First-principles data

Q: What does v2-sregTM give for Bi2O2Te in I4/mmm (remark: doubtful: the gap is so narrow that the bands may be crossed or inverted)?
A: The theoretical band gap is 0.02 eV.

Q: What does GW (G0W0 from r²SCAN) give for CsLiMnTe2 in I-4m2 (remark: not the ground state)?
A: The theoretical band gap is 3.03 eV.